DFT results

When In on Hf's site next to Zr on Hf's site in monoclinic HfO2 in P21/c (charge +1, spin 1, about C1 symmetry, nucleus: O with 2 Hf at 2.07 to 2.11 Å and 1 O at 2.32 Å, 2.98 Å from the atom with the most spin) is calculated with HSE06, the smallest-magnitude principal value of the ¹⁷O hyperfine tensor is 22.8 MHz, the ¹⁷O principal hyperfine coupling constant (middle by magnitude) is 24.3 MHz, the largest-magnitude principal value of the ¹⁷O hyperfine tensor is -120 MHz and the A_iso^core(¹⁷O) is 41.2 MHz.